Calculated properties

CNH* dissociation into NH* and C* on the Al-terminated Al3Ti(110) surface
functional: rev-vdW-DF2
transition-state C–N bond length for the bond being broken: 1.80 angstrom
magnitude of the imaginary vibrational wavenumber at the saddle point, slab kept rigid: 381 cm^-1
q_ads(TS), net Bader charge: -2.89 e
ZPE difference between transition state and initial state: -0.06 eV

breakdown of CH3N(CH2)CH3 already adsorbed on Al-terminated θ-CuAl2(001) into co-products N(CH3)2* and CH2*
functional: rev-vdW-DF2
transition-state C–N bond length for the bond being broken: 2.06 angstrom
magnitude of the imaginary vibrational wavenumber at the saddle point, slab kept rigid: 374 cm^-1
q_ads(TS), net Bader charge: -1.32 e
ZPE difference between transition state and initial state: -0.13 eV

carbon-depositing step CNH2* → NH2* + C* on mixed aluminum/rhodium-terminated RhAl(110)
functional: rev-vdW-DF2
transition-state C–N bond length for the bond being broken: 2.31 angstrom
magnitude of the imaginary vibrational wavenumber at the saddle point, slab kept rigid: 218 cm^-1
q_ads(TS), net Bader charge: -1.10 e
ZPE difference between transition state and initial state: -0.09 eV

reaction CNH* → NH* + C* on Si-terminated TiSi(210) (axes b < c < a)
functional: rev-vdW-DF2
transition-state C–N bond length for the bond being broken: 1.86 angstrom
magnitude of the imaginary vibrational wavenumber at the saddle point, slab kept rigid: 475 cm^-1
q_ads(TS), net Bader charge: -2.14 e
ZPE difference between transition state and initial state: -0.06 eV

bond cleavage in CH2NH2* yielding CH2* and NH2* on a hexagonal MoSi2(10-11) surface terminated by Si atoms
functional: rev-vdW-DF2
transition-state C–N bond length for the bond being broken: 2.24 angstrom
magnitude of the imaginary vibrational wavenumber at the saddle point, slab kept rigid: 347 cm^-1
q_ads(TS), net Bader charge: -1.17 e
ZPE difference between transition state and initial state: -0.16 eV

CH3NCH2* → CH3N* + CH2* on Al-terminated Al3Ta(110)
functional: rev-vdW-DF2
transition-state C–N bond length for the bond being broken: 2.25 angstrom
magnitude of the imaginary vibrational wavenumber at the saddle point, slab kept rigid: 273 cm^-1
q_ads(TS), net Bader charge: -1.89 e
ZPE difference between transition state and initial state: -0.11 eV

N-transfer step from adsorbed NCCN to the Ru(0001) surface, NCCN* → CCN* + N*
functional: rev-vdW-DF2
transition-state C–N bond length for the bond being broken: 1.83 angstrom
magnitude of the imaginary vibrational wavenumber at the saddle point, slab kept rigid: 417 cm^-1
q_ads(TS), net Bader charge: -1.22 e
ZPE difference between transition state and initial state: -0.05 eV

scission of surface-bound CH3CH(CH3)NCHCH into surface-bound CH3CH(CH3)N and C2H2 on the Ni/Si termination of NiSi(111)
functional: rev-vdW-DF2
remark: the surface itself rearranges
transition-state C–N bond length for the bond being broken: 2.05 angstrom
magnitude of the imaginary vibrational wavenumber at the saddle point, slab kept rigid: 283 cm^-1
q_ads(TS), net Bader charge: -2.48 e
ZPE difference between transition state and initial state: -0.10 eV

formation of CH3N* and CH* from CH3NCH* on (021)-oriented C49-TiSi2 with silicon termination (axis convention a < c < b)
functional: rev-vdW-DF2
transition-state C–N bond length for the bond being broken: 2.02 angstrom
magnitude of the imaginary vibrational wavenumber at the saddle point, slab kept rigid: 346 cm^-1
q_ads(TS), net Bader charge: -2.01 e
ZPE difference between transition state and initial state: -0.09 eV

carbon-depositing step CNH* → NH* + C* on mixed hafnium/nitrogen-terminated HfN(100)
functional: rev-vdW-DF2
remark: the program warned about an electronic state; the barrier may be too low, as DFT didn't follow the whole path
transition-state C–N bond length for the bond being broken: 2.26 angstrom
magnitude of the imaginary vibrational wavenumber at the saddle point, slab kept rigid: 109 cm^-1
q_ads(TS), net Bader charge: -1.47 e
ZPE difference between transition state and initial state: -0.05 eV

CNH2(a) → NH2(a) + C(a) on a tetragonal WSi2(112) slab terminated by Si
functional: rev-vdW-DF2
remark: the surface itself rearranges
transition-state C–N bond length for the bond being broken: 1.96 angstrom
magnitude of the imaginary vibrational wavenumber at the saddle point, slab kept rigid: 415 cm^-1
q_ads(TS), net Bader charge: -2.03 e
ZPE difference between transition state and initial state: -0.05 eV

CN* → C* + N* on C-precovered Rh(111) (4.0 C atoms/nm²), lateral cell area: 1.01 nm²
functional: rev-vdW-DF2
transition-state C–N bond length for the bond being broken: 1.86 angstrom
magnitude of the imaginary vibrational wavenumber at the saddle point, slab kept rigid: 323 cm^-1
q_ads(TS), net Bader charge: -0.81 e
ZPE difference between transition state and initial state: -0.05 eV